{"compound": "ordered GeSe0.75S0.25", "space_group": "P-1", "system": "W_i center, atomically ordered alloy", "method": "hybrid DFT (HSE06)", "nearest-neighbour W–S distance, charge state +4 [Å]": 2.41, "nearest-neighbour W–S distance, charge state +3 [Å]": 2.41, "nearest-neighbour W–S distance, charge state +2 [Å]": 2.38, "nearest-neighbour W–S distance, charge state +1 [Å]": 2.40, "nearest-neighbour W–Ge distance, charge state 0 [Å]": 2.43, "nearest-neighbour W–Ge distance, charge state -2 [Å]": 2.47}